| formula | symmetry | system | expt. | theory | remark | result |
|---|---|---|---|---|---|---|
| YKS2(11-20) surface | R-3m, rhombohedral | 8.1 Å film | - | HSE06 | - | ionisation energy 5.34 eV |
| ZrHfAs2Br2 | P2/m, monoclinic | ultrathin sheet, 2 layers | - | LDA | - | computed electronic band gap 0.00 eV |
| MgH4ZnO4 | - | ultrathin sheet | - | PBE | - | unit-cell parameter a 3.204 angstrom; b-axis length 5.545 angstrom; out-of-plane distance between the outermost atoms 4.016 angstrom |
| ScInGeSiO7 | P1 | - | - | PBEsol | - | computed widest gap in the density of states around EF 3.314 eV; computed HOMO-LUMO gap 3.314 eV |
| CrSiTe3 | R-3, rhombohedral | ultrathin sheet, 2 layers | - | rev-vdW-DF2 | - | cleavage energy Ecl 0.32 J m⁻² |
| GaIn2P2As | Cm, monoclinic | - | - | PET-OMAD-S (machine-learned potential) | - | V/N 24.4 Å^3/atom |
| ZnSe | - | (10-10) slab, about 10 Å thick | - | PBE+D3(BJ) | - | electron affinity χ 4.06 eV |
| ZrLi2F6 | P-31m, trigonal | - | - | LDA | doubtful: it includes the strain energy of another functional's geometry | E_f -3.77 eV per atom |
| Al2CaSrO6 | P4/mmm, tetragonal | neutral missing O atom (site 1 of 2), 30-atom cell | - | AM05 | doubtful | electronic DOS in a window of about ±0.4 eV centered on the Fermi energy 0.480 states/eV per atom |
| Al2MnO4 spinel | Fd-3m, cubic | - | ordered moment 3.3 μB (spinel, for Mn, neutron diffraction) | LAK | - | largest on-site spin moment 4.437 Bohr magnetons |
| PtSeS | P3m1 | neutral S-on-Se antisite (site 2 of 3), 36-atom cell, from the pure elements | - | rev-vdW-DF2 | - | formation enthalpy -0.18 eV |
| Al3Ag2 | P-3m1, trigonal | - | - | PBE | - | V/N 18.2 Å^3/atom |
| CrTiSe2(11-20) surface | P-3m1, trigonal | 5.4 Å film | - | PBEsol | - | total magnetic moment per atom 1.05 μB per atom |
| tetragonal WSi2(0 0 1) surface | I4/mmm, tetragonal | 15.7 Å film | - | SevenNet-l3i5 (machine-learned potential) | - | surface formation energy 1.82 J m⁻² |
| Mg2SeTe | Pmn21 | Sb substituting for Te, 1 in 8 | - | HSE06@PBE | - | computed widest gap in the density of states around EF 1.313 eV; computed HOMO-LUMO gap 0.782 eV; total magnetic moment per cell 0.999 Bohr magnetons; largest on-site spin moment 0.222 Bohr magnetons |
| Sn3HfS8 | R-3m, rhombohedral | neutral missing S atom (next to 3 Sn), 24-atom cell, from the pure elements | - | MACE-MPA-0 (machine-learned potential) | - | formation enthalpy 1.19 eV |